According to LAK on r2SCAN geometries, Si3Ge in the P-4m2 structure with 2.08% substitution of Si by V (7.5×10²⁰ cm⁻³) (ordered alloy host, neutral periodic dopants, site surrounded by 2 Si and 2 Ge, undoped r2SCAN lattice kept, Wyckoff site symmetry mm2, no SOC) (remark: not checked against measurements; another form is close in energy, and other methods may prefer it) has a shift on doping of the lowest level into which the valence band edge splits (majority spin) of -0.220 eV, a spectral weight of the lowest level into which the valence band edge splits (majority spin) of 81 %, a shift on doping of the second-lowest level into which the valence band edge splits (majority spin) of 1.198 eV, a spectral weight of the second-lowest level into which the valence band edge splits (majority spin) of 8 %, a shift on doping of the third-lowest level into which the valence band edge splits (majority spin) of 1.336 eV and a spectral weight of the third-lowest level into which the valence band edge splits (majority spin) of 7 %.